DFT results

Within rev-vdW-DF2//r2SCAN+rVV10, the removal of one surface atom as GeCl2(g) on Ge(111):H with one H on every top-layer Ge atom, after uptake of 1.6 HCl per nm² (1.25 nm² slab cell) (remark: not checked against measurements; a rebuilt layer, which a real surface needn't reach; an upper bound) is found to have a removal energy of the most easily removed site found, with surface species providing any ligands of 2.08 eV.

The removal of one surface atom as SiF2(g) on Si(111)-F surface with 5.2 nm⁻² of additional adsorbed F on top of one F per top Si atom (1.15 nm² slab cell) was studied in rev-vdW-DF2//r2SCAN+rVV10 (remark: not checked against measurements; a rebuilt layer, which a real surface needn't reach; an upper bound), where its removal energy of the most easily removed site found, with surface species providing any ligands equals 1.92 eV.

The removal of one surface atom as AsCl3(g) on initially bare In0.5Ga0.5As(110), after adsorbing 8.2 Cl per nm² (1.46 nm² cell) was studied in rev-vdW-DF2//r2SCAN+rVV10 (remark: not checked against measurements; a rebuilt layer, which a real surface needn't reach; an upper bound; the alloy is an ordered stand-in), where its removal energy of the most easily removed site found, with surface species providing any ligands equals 2.38 eV.

Within r2SCAN+rVV10, the removal of one surface atom as IrO2(g) on O adsorbed on clean Ir(100), coverage 27.2 nm⁻² (1.18 nm² slab cell) (remark: not checked against measurements; a rebuilt layer, which a real surface needn't reach; an upper bound) is found to have a removal energy of the most easily removed site found, with surface species providing any ligands of 5.89 eV.

Within r2SCAN+rVV10, the removal of one surface atom as WO2Br2(g) on Br-substituted m-WO₃(001), initially bare, with 5.5 O per nm² removed and 2 Br added for each (1.08 nm² slab cell) (remark: not checked against measurements; a rebuilt layer, which a real surface needn't reach; an upper bound) is found to have a removal energy of the most easily removed site found, with surface species providing any ligands of 1.85 eV.

Within r2SCAN+rVV10, the removal of one surface atom as GaBr(g) on GaAs(110) slab with 2.2 HBr per nm² adsorbed on its originally bare surface (1.35 nm² slab cell) (remark: not checked against measurements; an upper bound) is found to have a removal energy of the most easily removed site found, with surface species providing any ligands of 3.03 eV.

Within rev-vdW-DF2//r2SCAN+rVV10, the removal of one surface atom as SiCl4(g) on hexagonal 4H-SiC(112̄0), initially bare, with Cl adsorbed at 11.2 per nm² (1.07 nm² slab cell) (remark: not checked against measurements; a rebuilt layer, which a real surface needn't reach; an upper bound) is found to have a removal energy of the most easily removed site found, with surface species providing any ligands of 1.84 eV.

Within r2SCAN+rVV10, the removal of one surface atom as H2O(g) on rearranged form of fluorinated α-Al2O3(1-102), with terminal F and bridging F, after adsorbing 6.6 HF per nm² (1.22 nm² cell) (remark: not checked against measurements; a rebuilt layer, which a real surface needn't reach; an upper bound) is found to have a removal energy of the most easily removed site found, with surface species providing any ligands of 2.10 eV.